DFT results

alpha-quartz GeO2 (space group P3221), (0001) surface, 9.5 Å film
functional: hybrid DFT (HSE06)
CBM depth below vacuum: 4.36 eV

Sn2ZrSrBa2O9 (space group P3m1)
functional: rigid-ion Morse (force field)
G_Hill: 94.08 GPa
VRH Young's modulus: 236.3 GPa
largest normal-mode wavenumber at the simulation cell's Brillouin-zone center: 868.0 cm⁻¹
excess enthalpy over a mechanical mixture of P-3m1 Ba2SrZr3O9 and P-3m1 Ba2SrSn3O9: 0.239 meV atom⁻¹

NbTaHfN3 (space group Cm)
functional: DFT (PBE)
computed energy gap: 0.00 eV

Zn2Hg3MgO6 (space group P3m1), aluminum-for-zinc substitution (AlZn) (site 2 of 2), 1 in 6
functional: rVV10
energy of substitution: -4.25 eV

C15 Pt2Ca, neutral calcium monovacancy (VCa), 24-atom cell, Ca-rich
functional: PET-MAD-S 1.6 (machine-learned potential)
E_form: 2.97 eV

ZrMoN2 (space group P-6), Pb substituting for Zr (3-fold site), 16.7% Pb
functional: DFT (LDA)
average DOS within approximately ±0.4 eV of the Fermi level: 0.376 states/eV per atom

TiSnS2Se2 (space group Cm)
functional: PBE+D3(BJ)
heat of formation: -0.78 eV per atom

ZnHgTe2 (space group P-4m2), neutral tellurium monovacancy (VTe), 32-atom cell
functional: DFT (PBE)
average outward breathing displacement of the defect's nearest neighbours: -0.099 Å
greatest distance moved by any host atom: 0.892 Å

Bi2Sb2Se3Te3 (space group Pm)
functional: PBE+D3(BJ)
lowest Γ-point phonon frequency excluding acoustic modes (imaginary reported as negative): 44.11 cm⁻¹

c-BN (110), 11.5 Å film
functional: HSEsol
ionization potential (IP): 7.58 eV

PtS2 (space group P-3m1), atomically thin sheet, 1 layer
functional: DFT (PBEsol)
remark: doubtful
harmonic mean of the directional hole effective masses: 1.339 m_0

cubic TaC (001), 17.9 Å film
functional: DFT (r2SCAN)
computed energy gap: 0.00 eV